With DFT-r2SCAN, we obtain for tetragonal Pb2SeS in #123 (+1.5% biaxial strain in the (001) plane, other dimensions held) a mean NN distance of 3.039 Å, a shortest bond length from S to its first coordination sphere of 3.039 Å and a maximum distance from S to its first-shell neighbors of 3.087 Å. With DFT-r2SCAN, we obtain for orthorhombic Cd2HgSeTe2 in #44 (on the lattice of Pb2HgSeTe2) a mean NN distance of 2.844 Å and a ⟨dNN⟩ (Cd site, 6-fold coordination) of 3.151 Å. Calculations on rhombohedral Y2SSe2 in #160 (on the lattice of Bi2SSe2) with r²SCAN+D3(BJ) yield a mean NN distance of 2.753 Å and a ⟨dNN⟩ (Y site, 6-fold coordination) of 2.857 Å. With DFT-HSE06, we obtain for rhombohedral magnesium mercury selenide (Mg5Hg2Se7) in #160 (on the lattice of Cd5Hg2Se7) a mean NN distance of 2.652 Å and a ⟨dNN⟩ (Mg site, 4-fold coordination) of 2.649 Å. Calculations on hexagonal copper iron oxide (CuFeO2) in #194 (spins up-up-down-down) with DFT-PBEsol yield a mean NN distance of 1.864 Å. Calculations on monoclinic ScHfAu4 intermetallic in #12 (+1.5% shear strain between [001] and [010]) with DFT-r2SCAN yield a mean NN distance of 2.867 Å, a shortest bond length from Hf to its first coordination sphere of 2.860 Å and a maximum distance from Hf to its first-shell neighbors of 2.923 Å. With DFT-PBEsol, we obtain for monoclinic niobium palladium selenide (Nb2PdSe4) in #12 (on the lattice of Nb2PdTe4) a mean NN distance of 2.579 Å and a mean first-shell distance ⟨R⟩ for the Se site of 2.766 Å. Calculations on rhombohedral PdAlSn intermetallic in #160 (on the lattice of PdInSn) with DFT-r2SCAN yield a mean NN distance of 2.682 Å and a ⟨dNN⟩ (Al site, 3-fold coordination) of 2.539 Å. With r²SCAN+D3(BJ), we obtain for orthorhombic GeAsSe in #52 (+4.5% uniaxial strain along [100], other dimensions held) a mean NN distance of 2.408 Å, a shortest bond length from Se to its first coordination sphere of 2.372 Å and a maximum distance from Se to its first-shell neighbors of 2.392 Å. Calculations on CsScH2P2O8 in P21/c (+4.5% uniaxial strain along [100], other dimensions held) with DFT-r2SCAN yield a mean NN distance of 1.520 Å, a shortest bond length from P to its first coordination sphere of 1.518 Å and a maximum distance from P to its first-shell neighbors of 1.611 Å. Calculations on monoclinic Ga2Al2NAs3 in #8 (on the lattice of Ga2Al2NP3) with DFT-r2SCAN yield a mean NN distance of 2.134 Å and a ⟨dNN⟩ (As site, 4-fold coordination) of 2.358 Å. Calculations on Ti3Sb in Pm-3n (-2.4% biaxial strain in the (001) plane, other dimensions held) with DFT-r2SCAN yield a mean NN distance of 2.621 Å, a shortest bond length from Ti to its first coordination sphere of 2.517 Å and a maximum distance from Ti to its first-shell neighbors of 3.173 Å.